Formula  Symmetry  System  Functional  Remark  Result  expt.
orthorhombic Al5Pd2Ba (010)  Immm, #71  11.0 Å thin film  DFT (r2SCAN)  -  E_vac − EF 3.47 eV  -
orthorhombic Mo2As2P  Imm2, #44  -  DFT (r2SCAN)  -  As–neighbour distance averaged over the 4 closest atoms 2.506 Å  -
orthorhombic Rb2GeCl3Br  Fmm2, #42  -  hybrid DFT (HSE06)  -  unit-cell edge length a 7.424 Å; unit cell dimension b 7.422 Å; cell length c 17.03 Å; ρ 3.043 g/cm³; average nearest-neighbor distance 2.867 Å; Rb–neighbour distance averaged over the 9 closest atoms 3.608 Å  -
trigonal Cs6OTe2  P-3, #147  Sb on the Te site (Sb(Te)), sublattice concentration 1/6  hybrid DFT (HSE06)  -  theoretical highest occupied to lowest unoccupied eigenvalue gap 1.011 eV; maximum local spin moment 0.454 Bohr magnetons  -
tetragonal Mn5MoV4 (110)  P4/mmm, #123  8.1 Å thin film  hybrid DFT (HSE06)  doubtful: it includes the strain energy of another functional's geometry  surface energy γ 3.63 J/m^2  -
SrZnSi  P63/mmc  neutral C interstitial, 24-atom cell  hybrid DFT (HSE06)  doubtful: the average over energy may be far from the value at the Fermi level itself, and can even change the other way  D(E) averaged from about 0.4 eV below to about 0.4 eV above EF 0.210 states/eV per atom  -
tetragonal MoTa3 (100)  I4/mmm, #139  4.6 Å thin film  DFT (r2SCAN)  -  average nearest-neighbor distance 2.649 Å; separation of the film's two opposite outermost atomic planes 2.411 Å; minimum atomic pair distance r_min 2.594 Å  -
tetragonal Cu4Ni4Pd  I4/mmm, #139  -  DFT-PBEsol  -  E_f 0.02 eV/atom  -
chalcopyrite MgSiP2  I-42d, #122  -  DFT (r2SCAN)  -  unit-cell edge length a 5.713 Å; cell length c 10.18 Å  a = 5.72, c = 10.12 Å (chalcopyrite, 298 K)
hexagonal CrMo2WN4  P-6m2, #187  -  optB88-vdW+U  -  D(E) averaged from about 0.4 eV below to about 0.4 eV above EF 0.532 states/eV per atom  -
monoclinic TaBa5N4F2  Cm, #8  S on the N site (S(N)) (4-fold site), sublattice concentration 1/12  vdW-DF2  -  D(E) averaged from about 0.4 eV below to about 0.4 eV above EF 0.250 states/eV per atom  -
tetragonal CuNi8  I4/mmm, #139  -  DFT-PBEsol  -  D(E) averaged from about 0.4 eV below to about 0.4 eV above EF 1.516 states/eV per atom; degree of spin polarisation around EF -59.48 %; maximum local spin moment 0.589 Bohr magnetons  -
FeCoPt4Ni2  I4/mmm  -  MACE-MPA-0 (machine-learned potential)  -  isotropic shear modulus μ (Hill approximation) 87.89 GPa; E_VRH 231.7 GPa; stiffness matrix element C11 316.0 GPa; stiffness matrix element C12 184.7 GPa; stiffness matrix element C13 172.2 GPa; stiffness matrix element C33 245.9 GPa  -
Sr2RuCuZn6  C2/m  -  PBEsol+DMFT  -  long-time d-shell moment in the paramagnet (maximum over sites) 0.086 Bohr magnetons; maximum short-time (τ = 0) d-shell moment 1.296 Bohr magnetons; quasiparticle mass renormalization 1.046  -
Ca3PdIn3Sn2  P-62m  -  DFT-PBEsol  -  min. optical phonon freq. at Γ (imag. as negative) 61.93 cm-1  -
CaSnN2  R-3m  neutral Li interstitial, 28-atom cell, from the pure elements  r2SCAN+D3(BJ)  doubtful: it includes the strain energy of another functional's geometry  defect formation energy 3.31 eV  -
Hf3PtS8  -  neutral Hf vacancy (site 1 of 2) in a sheet, 36-atom cell  DFT-PBEsol  -  electron affinity (EA) 4.92 eV  -
rhombohedral Ga4NiCo2Ir  R-3m, #166  -  DFT-PBEsol  -  E_f -0.35 eV/atom  -
Pt5Ag3  Cmmm  Li substituting for Ag (next to 2 Ag and 10 Pt), 16.7% Li  DFT-PBEsol  -  D(E) averaged from about 0.4 eV below to about 0.4 eV above EF 0.828 states/eV per atom  -
Pb3CdSSe3  Cm  (010) surface, 8.4 Å film  r2SCAN+rVV10  -  electron affinity (EA) 3.22 eV  -
trigonal MnBaP2Se8  P-3, #147  -  DFT (r2SCAN)  -  maximum local spin moment 3.419 Bohr magnetons  -
tetragonal CoRh4V4 (001)  I4/mmm, #139  3.6 Å thin film  HISS  -  theoretical band gap Eg 0.00 eV  -
cubic ordered Hf0.5Zr0.5Zn2  F-43m, #216  neutral Zn on the Zr site (Zn(Zr)), 24-atom cell, chemical potentials of the pure elements  DFT (LDA)  doubtful: it includes the strain energy of another functional's geometry  defect formation energy 0.88 eV  -
trigonal ordered Sr0.5Ca0.5ZnSn  P3m1, #156  Ba on the Sr site (Ba(Sr)), sublattice concentration 1/4  DFT (r2SCAN)  doubtful: it includes the strain energy of another functional's geometry  substitutional energy 0.04 eV  -